We ran PBE on tetragonal hafnium germanate (HfGeO4) in I41/a (+1.5% uniaxial strain along [110]) and found that its unit-cell parameter c is 10.60 Å, its calculated density is 8.154 g/cm3, its ⟨dNN⟩ is 1.855 Å, its shortest Hf nearest-neighbour distance is 2.136 Å, its longest Hf–neighbour distance in the first coordination sphere is 2.280 Å and its mean transverse strain ε_trans is -0.500 %. Experiment gives unstrained HfGeO4 (scheelite, I41/a) c = 10.5 Å (X-ray diffraction).

We ran rev-vdW-DF2 on tetragonal Mg1 O3 Sn2 in P4/nmm (-0.75% biaxial strain in the (001) plane) and found that its strain perpendicular to the (001) plane is 0.698 %.

We ran PBEsol on monoclinic Cu1 Ni1 S2 Se2 in P2/m and found that its length of lattice vector a is 4.794 Å, its unit-cell parameter b is 3.639 Å, its unit-cell parameter c is 5.739 Å, its calculated density is 5.710 g/cm3, its ⟨dNN⟩ is 2.282 Å and its conventional unit cell angle β is 90.51 °.

When tetragonal C1 Ge1 Si2 in I-42d is calculated with LDA, the calculated VBM–CBM gap is 0.47 eV.

When ZrTa3Nb4N8 in P3m1 is calculated with PBEsol, the DOS near EF (about ±0.4 eV) is 0.232 states/eV per atom.

When cubic calcium disilicide (CaSi2) in P4332 (on the lattice of SrSi2) is calculated with PET-OMat-S (machine-learned potential), the bulk modulus B0 is 43 GPa.

When orthorhombic Co1 Cu7 in Pmmm is calculated with PET-OMat-S (machine-learned potential), the modulus of rigidity (Hill average) is 53.88 GPa and the VRH Young's modulus is 144.3 GPa.

When hexagonal manganese sulfide (MnS) in P63/mmc (at 5 GPa) is calculated with HSE06, the net magnetic moment μ is 0.00 Bohr magnetons per atom.